crystal  symmetry  theory  remark  result
LiHfPtGa  F4̄3m, #216  PBEsol  without LO-TO splitting  highest zone-center phonon 393 cm-1
CsAcTeSe  R3m, #160  HSE06  -  calculated smallest direct gap 3.073 eV
MgZnLa4N4  Cmmm  HSE06  -  transverse speed of sound in a polycrystal 3.171 km/s; elastic Debye temperature 394.9 K
ZrTiZnIn  P4mm, #99  PBEsol  -  formation energy -0.26 eV/atom